DFT results

With PBEsol, we obtain for silver(I) phosphide (Ag₃P) in Pmm2, orthorhombic an enthalpy of formation of 0.18 eV per atom.
Calculations on GeSiN₂O in Cc, monoclinic with PBEsol+D3(BJ) (remark: doubtful: it includes the strain energy of another functional's geometry) yield an enthalpy of formation of -1.27 eV per atom.
With PBEsol, we obtain for Sr₂TaSnO₆ in P4/mmm, tetragonal an enthalpy of formation of -2.57 eV per atom.
With PBE, we obtain for SmLa3Ni4Si4 in P4mm an enthalpy of formation of -0.72 eV per atom.